1. a-InZnO (In:Zn = 5:1), In atom (bonded to 4 O at 2.00 to 2.13 Å), defect-free, melt-quenched sample 4: r²SCAN with semicore states (remark: such values missed their lab check, which had only other elements; a learned potential made the glass; the sign means little, as η is near 1) ¹¹⁵In NMR quadrupolar coupling parameter C_Q -220 MHz
2. a-InGaO (In:Ga = 2:1), In atom (bonded to 6 O; 3.89 Å from the defect) at an O vacancy holding one H (charge +1; as H on metal; the missing O was bonded to 2 In and 2 Ga; nearest metals Ga at 2.0 Å, In at 2.0 Å, In at 2.2 Å, Ga at 2.5 Å and Ga at 3.7 Å): LAK on r²SCAN geometries (remark: such values missed their lab check, which had only other elements; a learned potential made the glass) ¹¹⁵In NMR quadrupolar coupling parameter C_Q -151 MHz
3. amorphous mixed oxide of indium, gallium and zinc in the atomic proportions 3:2:1, In atom (bonded to 6 O; 3.81 Å from the defect) at an O vacancy (charge +2; the missing O was bonded to 4 In; nearest metals In at 2.2 Å, In at 2.4 Å, In at 2.5 Å, In at 2.5 Å and In at 3.0 Å): HSE06 on r²SCAN geometries (remark: such values missed their lab check, which had only other elements; a learned potential made the glass; the sign means little, as η is near 1) ¹¹⁵In NMR quadrupolar coupling parameter C_Q 133 MHz
4. a-InZnO (In:Zn = 2:1), In atom (bonded to 5 O; 3.17 Å from the defect) at interstitial H (charge -1; as a hydroxyl; nearest metals In at 2.6 Å, In at 2.8 Å, In at 2.8 Å, In at 2.8 Å and In at 3.2 Å): r2SCAN meta-GGA (remark: such values missed their lab check, which had only other elements; a learned potential made the glass; it may ionize in a larger cell; metals trap two of the electrons, and in HSE06 such forms are almost never as stable as charge +1; includes a lasting rearrangement of the glass) ¹¹⁵In NMR quadrupolar coupling parameter C_Q 171 MHz, asymmetry ηQ of the quadrupole coupling tensor 0.86
5. a-InGaO (In:Ga = 3:1), In atom (bonded to 6 O; 3.59 Å from the defect) at interstitial H (charge -1; as H on metal; nearest metals Ga at 1.7 Å, In at 2.0 Å, Ga at 2.6 Å, In at 3.6 Å and Ga at 3.7 Å): r2SCAN meta-GGA (remark: such values missed their lab check, which had only other elements; a learned potential made the glass; usually not the lowest form at this charge) ¹¹⁵In NMR quadrupolar coupling parameter C_Q -207 MHz, asymmetry ηQ of the quadrupole coupling tensor 0.75
6. amorphous mixed oxide of indium, gallium and zinc in the atomic proportions 4:1:1, In atom (bonded to 6 O at 2.07 to 2.61 Å), defect-free, melt-quenched sample 6: LAK on r²SCAN geometries (remark: such values missed their lab check, which had only other elements; a learned potential made the glass) ¹¹⁵In NMR quadrupolar coupling parameter C_Q -355 MHz